Simulation summary

- InZrY2N [P4/mmm]: DFT-PBEsol resistivity at 300 K 41.1 μΩ cm
- Al2AsSb [R3m]: B3PW91 theoretical smallest direct gap 1.734 eV
- TaHf3N3 [R3m], lattice fixed to that of Hf3ZrN3: DFT-r2SCAN lowest optical phonon at the zone centre (negative if imaginary) 58.33 cm⁻¹
- wurtzite HgSe [P63mc]: DFT-HSE06 theoretical band gap 0.00 eV [expt.: HgSe (F-43m): band gap 0.0 eV (zero-gap material)]
- Ta7NbMo4 [I4/mmm]: SevenNet-l3i5 (machine-learned potential) formation energy -0.12 eV per atom
- Ga4AsSb3 [I-42m]: DFT-r2SCAN (remark: without LO-TO splitting) highest zone-center phonon frequency 242 cm⁻¹
- AuCuLu10 [I4/mmm], -1.2% axial strain in the [001] direction: DFT-r2SCAN lowest optical phonon at the zone centre (negative if imaginary) 39.81 cm⁻¹
- Fe2LaSi [C2/m]: r²SCAN+rVV10 volume 18.6 Å³ per atom
- Pb3Sn2SeTe4 [R-3m]: MACE-MPA-0 (machine-learned potential) formation energy -0.41 eV per atom
- V4N3 [I4/mmm]: HISS volume 9.0 Å³ per atom
- BaCu2GeS4 [P3121], +0.8% biaxial strain in the (0001) plane: MACE-MPA-0 (machine-learned potential) energy relative to the unstrained cell 0.829 meV/atom, mean in-plane stress, positive in tension 0.741 GPa
- WYN3 [Pm]: DFT-r2SCAN volume 15.3 Å³ per atom
- SnCoBa2 [R3m]: DFT-r2SCAN density of states within about 0.2 eV of the Fermi level 0.353 states/eV per atom, mean Fermi velocity 2.537 10⁵ m/s, spin polarisation near the Fermi level 10.31 %, largest spin moment on one atom 1.899 μB
- CdHgS2 [I-42d], +1% biaxial strain in the (100) plane: r²SCAN-L energy relative to the unstrained cell 0.483 meV/atom, mean in-plane stress, positive in tension 0.371 GPa
- LiSnP [R-3m]: DFT (LDA) density of states within about 0.2 eV of the Fermi level 0.103 states/eV per atom
- AlB3N4 [P-4m2], biaxially strained by +3.6% in the (001) plane: B1WC theoretical smallest direct gap 4.239 eV
- HfSnO3 [P2_1/m]: DFT-HSE06 theoretical band gap 2.39 eV
- Pb2Na2S3 [C2/m], -0.75% axial strain in the [001] direction: DFT-r2SCAN longest distance from S to its first shell of neighbours 3.047 Å, mean transverse strain 0.180 %
- AuNi2Si [I4/mcm]: SCAN (remark: doubtful: it includes the strain energy of another functional's geometry) formation energy -0.27 eV per atom
- CrAu2O2 [P-3m1], (0001) plane strained biaxially by +1%, remaining dimensions unchanged: DFT-r2SCAN lowest optical phonon at the zone centre (negative if imaginary) 16.78 cm⁻¹
- SnHgNa2S3Te [Cm]: DFT-r2SCAN formation energy -0.72 eV per atom
- Al2Ga4N5Sb [P3m1]: PET-OMat-S (machine-learned potential) formation energy -0.48 eV per atom
- PtPbF6 [R-3]: DFT-PBEsol theoretical band gap 2.09 eV
- W2Sr3O9 [R-3m], lattice fixed to that of Ba3W2O9: DD-RSH-CAM theoretical band gap 5.22 eV